DFT results

| crystal | space group | functional | enthalpy of formation [eV atom⁻¹] |
|---|---|---|---|
| YMnRuC2 | I-4m2, No. 119 | r²SCAN | -0.06 |
| Li2TiCl6 | R-3, No. 148 | r2SCAN+rVV10 | -2.00 |
| Tc2O2F3 | C2/c | r²SCAN | -2.04 |
| MgCo2Sn2 | Pmmn, No. 59 | r²SCAN | 0.03 |
| C15H10KNO5 | P21, No. 4 | r2SCAN+rVV10 | -0.41 |
| Y7Ta3O18 | P-1, No. 2 | r²SCAN | -3.65 |
| Co3FeN4 | I-42m, No. 121 | r²SCAN | 0.07 |
| Fr2CoMnS4 | Fddd, No. 70 | r2SCAN+rVV10 | -1.02 |
| Sc2RuCu2 | I4/mmm, No. 139 | r²SCAN | -0.43 |
| YMg2Ga4 | C2/c, No. 15 | r²SCAN | -0.39 |
| BaCuIn4 | Cmcm, No. 63 | r²SCAN | -0.35 |
| Sc2Pd9Bi | P4/mmm | r²SCAN | -0.67 |
| Ca2MgPd3Ge4 | P-4m2, No. 115 | r²SCAN | -0.63 |
| Ti2Cr2C3 | C2/m, No. 12 | r²SCAN | -0.54 |
| Ag5Sb4 | I4/mmm, No. 139 | r²SCAN | 0.14 |
| BaSr2Si3O9 | P-1, No. 2 | r²SCAN | -3.26 |